First-principles data

| formula | space group | case | method | remark | result |
|---|---|---|---|---|---|
| luzonite-type Ga0.75Al0.25As | - | Ge_As defect, chemically ordered alloy, elemental reservoirs (Δμ_i = 0 for all species) | HSE | not checked against measurements | formation energy for E_F in the middle of the band gap 1.26 eV; most stable charge state with the Fermi level at midgap -1 e; charge-state 0 formation energy (E_F at the VB maximum) 1.81 eV; charge-state -1 formation energy (E_F at the VB maximum) 2.10 eV |
| zinc-blende ZnTe | - | Bi_Te defect, using elemental reference phases for the atomic chemical potentials | r2SCAN+rVV10 with HSE06 band edges | not checked against measurements | formation energy for E_F in the middle of the band gap 1.71 eV; most stable charge state with the Fermi level at midgap -1 e |
| InAlP2 | P-4m2 | Li on In's site, with the pure elements as reservoirs | HSE | not checked against measurements | formation energy for E_F in the middle of the band gap 0.86 eV; most stable charge state with the Fermi level at midgap -2 e; charge-state 0 formation energy (E_F at the VB maximum) 2.25 eV; charge-state -1 formation energy (E_F at the VB maximum) 2.53 eV; charge-state -2 formation energy (E_F at the VB maximum) 3.12 eV |
| tetraboron carbide (B4C) | Cm, No. 8 | Li_i defect, using elemental reference phases for the atomic chemical potentials | HSE | a lower state may be missing; not checked against measurements | formation energy for E_F in the middle of the band gap 0.76 eV; most stable charge state with the Fermi level at midgap 1 e; charge-state +1 formation energy (E_F at the VB maximum) -1.15 eV |
| orthorhombic tritantalum pentanitride | - | Mn_Ta defect, 8f position, 6-fold N coordination at mean distance 2.09 Å, μ_i set to the elemental phases | r2SCAN with HSE06 band edges | a lower state may be missing; not checked against measurements | formation energy for E_F in the middle of the band gap 3.70 eV; most stable charge state with the Fermi level at midgap -1 e |
| ordered ZnSe0.25S0.75 | P-43m, No. 215 | Sn_Zn defect, chemically ordered alloy, elemental reservoirs (Δμ_i = 0 for all species) | rev-vdW-DF2 with HSE06 band edges | not checked against measurements | formation energy for E_F in the middle of the band gap 2.06 eV; most stable charge state with the Fermi level at midgap 0.00 e |
| ordered Mg0.5Zn0.5Se | P-4m2, No. 115 | Li_Zn defect, chemically ordered alloy, elemental reservoirs (Δμ_i = 0 for all species) | HSE | a lower state may be missing; not checked against measurements | formation energy for E_F in the middle of the band gap -0.13 eV; most stable charge state with the Fermi level at midgap -1 e; charge-state -1 formation energy (E_F at the VB maximum) 1.34 eV |
| WO3 | P21/c | Ir on W's site, with the pure elements as reservoirs | r2SCAN with HSE06 band edges | not checked against measurements | formation energy for E_F in the middle of the band gap 7.61 eV; most stable charge state with the Fermi level at midgap 0.00 e |
| ordered Mg0.75Cd0.25Te | P-43m, No. 215 | As_Cd defect, chemically ordered alloy, elemental reservoirs (Δμ_i = 0 for all species) | HSE | not checked against measurements | formation energy for E_F in the middle of the band gap 2.59 eV; most stable charge state with the Fermi level at midgap 1 e; charge-state +1 formation energy (E_F at the VB maximum) 1.22 eV; charge-state 0 formation energy (E_F at the VB maximum) 2.83 eV; charge-state -1 formation energy (E_F at the VB maximum) 4.81 eV |
| rock-salt lead monoselenide | Fm-3m, No. 225 | La_Pb defect, using elemental reference phases for the atomic chemical potentials | rev-vdW-DF2 with HSE06 band edges | not checked against measurements | formation energy for E_F in the middle of the band gap -3.62 eV; most stable charge state with the Fermi level at midgap 1 e |
| hexagonal germanium(IV) oxide | - | Pb_Ge defect, using elemental reference phases for the atomic chemical potentials | r2SCAN with HSE06 band edges | not converged with the cell's size; not checked against measurements | formation energy for E_F in the middle of the band gap 3.61 eV; most stable charge state with the Fermi level at midgap 0.00 e |
| BiSbTe3 | P2/m, No. 10 | C_Sb defect, chemically ordered alloy, elemental reservoirs (Δμ_i = 0 for all species) | r2SCAN+rVV10 with HSE06 band edges | an unsure finite-size correction; not checked against measurements | formation energy for E_F in the middle of the band gap 4.41 eV; most stable charge state with the Fermi level at midgap 0.00 e |
| GaAl3P4 | P-43m | Co on Ga's site, an ordered alloy, with the pure elements as reservoirs | HSE | a hybrid suits this metal reservoir poorly; not checked against measurements | formation energy for E_F in the middle of the band gap 0.84 eV; most stable charge state with the Fermi level at midgap -1 e; charge-state +1 formation energy (E_F at the VB maximum) 1.62 eV; charge-state 0 formation energy (E_F at the VB maximum) 1.67 eV; charge-state -1 formation energy (E_F at the VB maximum) 1.99 eV |
| hawleyite (cadmium monosulfide) | - | Pt_Cd defect, using elemental reference phases for the atomic chemical potentials | r2SCAN with HSE06 band edges | not checked against measurements | formation energy for E_F in the middle of the band gap 2.94 eV; most stable charge state with the Fermi level at midgap 0.00 e |
| AlSb | F-43m | Ir on Al's site, with the pure elements as reservoirs | rev-vdW-DF2 with HSE06 band edges | not checked against measurements | formation energy for E_F in the middle of the band gap 2.47 eV; most stable charge state with the Fermi level at midgap 0.00 e |
| InAl3As4 | P-43m | Ni on Al's site, an ordered alloy, with the pure elements as reservoirs | rev-vdW-DF2 with HSE06 band edges | not checked against measurements | formation energy for E_F in the middle of the band gap 2.05 eV; most stable charge state with the Fermi level at midgap -1 e |
| orthorhombic lead(II) zirconate | - | Gd_Pb defect, site 4h, CN = 8 (O), ⟨d⟩ = 2.73 Å, elemental chemical-potential references | HSE | the guest's 4f shell is frozen; not checked against measurements | formation energy for E_F in the middle of the band gap -5.82 eV; most stable charge state with the Fermi level at midgap 1 e; charge-state +1 formation energy (E_F at the VB maximum) -7.78 eV; charge-state -1 formation energy (E_F at the VB maximum) -0.48 eV |
| bixbyite dysprosium sesquioxide | - | Na_Dy defect, site 8a, first shell 6 × O at 2.28 Å on average, μ_i = μ_i(elemental) | r2SCAN with HSE06 band edges | the guest's 4f shell is frozen; not checked against measurements | formation energy for E_F in the middle of the band gap 6.41 eV; most stable charge state with the Fermi level at midgap -2 e |
| cubic strontium titanium trioxide | Pm-3m, No. 221 | K_i defect, using elemental reference phases for the atomic chemical potentials | r2SCAN with HSE06 band edges | a lower state may be missing; not checked against measurements | formation energy for E_F in the middle of the band gap 4.33 eV; most stable charge state with the Fermi level at midgap 1 e |
| rhombohedral dibismuth triselenide | - | Cu_i defect, using elemental reference phases for the atomic chemical potentials | r2SCAN+rVV10 with HSE06 band edges | a lower state may be missing; not checked against measurements | formation energy for E_F in the middle of the band gap 0.18 eV; most stable charge state with the Fermi level at midgap 1 e |